First-principles data

orthorhombic HfTiSi2 [Pmc21], (110) surface, 9.0 Å slab; PET-OMat-S (machine-learned potential); γ_surf 1.98 J m-2
gamma-molybdenum monocarbide [P-6m2], neutral C interstitial (C_i), 36-atom simulation cell; LDA; N(E) within ~0.4 eV of EF 0.213 states/eV per atom
hcp Ru [P63/mmc], (10-10) surface, 7.0 Å film; PBEsol; N(E) within ~0.2 eV of EF 1.376 states/eV per atom
GeP, sheet; HSE06; E_vac − E_VBM 6.08 eV